First-principles data

Q: What does DFT (r2SCAN) give for the barium zinc gallium germanide Ba2Zn4Ga3Ge [P-4m2]?
A: The density of states at the Fermi level is 0.45 per eV per atom.

Q: What does DFT (r2SCAN) give for La3Co2Ga2 intermetallic [Immm]?
A: The density of states at the Fermi level is 0.81 per eV per atom.

Q: What does DFT (r2SCAN) give for VCoIr6 intermetallic [P4/mmm]?
A: The density of states at the Fermi level is 0.78 per eV per atom.

Task: estimate the DFT (r2SCAN) result for the lanthanum copper zinc germanide La2Cu3ZnGe4 [P-4m2].
Answer: density of states at the Fermi level 0.28 per eV per atom

Q: What does DFT (r2SCAN) give for WFe5 [F-43m]?
A: The density of states at the Fermi level is 0.94 per eV per atom.

Q: What does r2SCAN+rVV10 give for Y8Ge3SbTe4 [R-3m]?
A: The density of states at the Fermi level is 0.16 per eV per atom.

Task: estimate the r2SCAN+U result for the strontium nickel ruthenium oxide Sr2NiRuO6 [Fm-3m].
Answer: density of states at the Fermi level 0.42 per eV per atom

Q: What does DFT (r2SCAN) give for V5Mn intermetallic [Imma]?
A: The density of states at the Fermi level is 1.07 per eV per atom.

Task: estimate the DFT (r2SCAN) result for Sr3In4Pb [Cmcm].
Answer: density of states at the Fermi level 0.19 per eV per atom

Q: What does r2SCAN+rVV10 give for the vanadium selenide VSe2 [R-3m]?
A: The density of states at the Fermi level is 0.44 per eV per atom.

Task: estimate the DFT (r2SCAN) result for NiPt12Zn3 intermetallic [P4/mmm].
Answer: density of states at the Fermi level 0.86 per eV per atom

Q: What does DFT (r2SCAN) give for NdNiIn4 intermetallic [Cmcm]?
A: The density of states at the Fermi level is 0.36 per eV per atom.